Calculated properties

SevenNet-0 (machine-learned potential) predicts that Li2Na2NbO12Ta3 in R3, no. 146 has a formation energy of -2.64 eV/atom.

LDA predicts that As2I3P5 in Cm, no. 8 (remark: doubtful: it includes the strain energy of another functional's geometry) has a formation energy of -0.03 eV/atom.

PBEsol predicts that C2SiZr in P6_3mc, no. 186 has a formation energy of 0.02 eV/atom.

AM05 gives C8PbSi7 in P3m1, no. 156 (remark: doubtful: it includes the strain energy of another functional's geometry) a formation energy of 0.08 eV/atom.

MS2 gives antiperovskite AlLa3N in Pm-3m, no. 221 (remark: doubtful: it includes the strain energy of another functional's geometry) a formation energy of -0.82 eV/atom.

SevenNet-l3i5 (machine-learned potential) gives ordered Mg0.2Zn0.8Te in R3m, no. 160 a formation energy of -0.56 eV/atom.

PBEsol predicts that ordered ZnS0.5Se0.5 in P3m1, no. 156 has a formation energy of -0.72 eV/atom.

MACE-MPA-0 (machine-learned potential) predicts that Al4Ni3 in Cm, no. 8 has a formation energy of -0.45 eV/atom.